First-principles data

Q: What does DFT-LDA give for Sc₂GaF₉ (P-3m1) (remark: doubtful)?
A: The CBM effective mass is 3.66 mₑ.

Q: What does r²SCAN give for Ag₂ZnGeSe₄ (I-4)?
A: The calculated largest gap near E_F is 0.681 eV and the calculated gap between the highest occupied and lowest unoccupied levels is 0.681 eV.

Task: estimate the GGA-PBEsol result for Ru₂ZnAl₃(101) surface (P4/mmm) (t_film = 11.7 Å).
Answer: surface energy σ 2.50 J m⁻²

Task: estimate the HSE result for Al₈As₃PSb₄ (C2).
Answer: As–neighbour distance averaged over the 4 closest atoms 2.472 Å and P–neighbour distance averaged over the 4 closest atoms 2.405 Å

Task: estimate the DD-RSH-CAM result for Ag₅PO₄Te (P4/nmm).
Answer: calculated largest gap near E_F 1.815 eV and calculated gap between the highest occupied and lowest unoccupied levels 1.815 eV

Task: estimate the r²SCAN result for Mg substituting for In in AuAgIn (I4mm) (11.1% Mg).
Answer: electronic density of states near the Fermi level (within about 0.4 eV) 0.297 states/eV per atom

Q: What does r²SCAN give for TaNb₂MoW₁₂ (Fmmm)?
A: The calculated bandgap is 0.00 eV.

Q: What does PBE0@PBE give for tetragonal hafnium dioxide(100) surface (t_film = 3.6 Å)?
A: The electron affinity (EA) is 1.38 eV.
Measurements on HfO2 (phase not stated) find an electron affinity of 2.7 eV.

Task: estimate the HSE result for a germanium substitutional on zinc (Ge_Zn) in ZnN₆ (P1) (substitution level 1/4).
Answer: calculated largest gap near E_F 4.098 eV and calculated gap between the highest occupied and lowest unoccupied levels 4.098 eV

Q: What does HSE give for a neutral antimony antisite on the strontium site (Sb_Sr) in SrSb₂Se₄ (Fdd2) (28 atoms per supercell)?
A: The calculated largest gap near E_F is 1.114 eV and the calculated gap between the highest occupied and lowest unoccupied levels is 0.000 eV.

Q: What does GGA-PBEsol give for the neutral lanthanum vacancy (V_La) in LaPt₂ZnSi (P4/nmm) (30-atom supercell, elemental reference states)?
A: The defect formation energy is 4.08 eV.

Q: What does DFT-LDA give for a slab cut parallel to the (10-10) plane of Li₃LaAs₂ (with a thickness of about 11 Å)?
A: The IP is 3.97 eV.

Q: What does HSE06+D3 give for titanium trisulphide (P2₁/m)?
A: The calculated bandgap is 1.05 eV.
Measurements on it find a band gap of 1.3 eV.

Q: What does PET-OMat-S (machine-learned potential) give for Pt substituting for Ni in L12 Ni3Fe (Pm-3m) (1 in 24)?
A: The substitution energy E_sub is -0.25 eV.

Q: What does r²SCAN+rVV10 give for KLaFe₂O₆ (P4/mmm) (remark: doubtful)?
A: The spin polarization near E_F is 3.60 %.

Q: What does r²SCAN give for a chlorine substitutional on arsenic (Cl_As) in wurtzite gallium(III) arsenide (substitution level 1/24)?
A: The lattice parameter a is 4.017 Å, the unit-cell edge length c is 6.605 Å, the mean distance between the dopant and its 4 nearest neighbours is 2.707 Å and the lattice volume change on a per-atom basis is 1.518 %.